At the r2SCANh level, Na2O4SiZn [Pc] shows a heat of formation of -2.37 eV atom⁻¹.
At the DFT (r2SCAN) level, Fe7Ti [Im-3m] shows a heat of formation of -0.06 eV atom⁻¹.
At the r2SCAN+rVV10 level, NaIn2Ga [Pnma] shows a heat of formation of -0.17 eV atom⁻¹.
According to DFT (r2SCAN), CFe3Mo3 [Fd-3m] has a heat of formation of 0.00 eV atom⁻¹.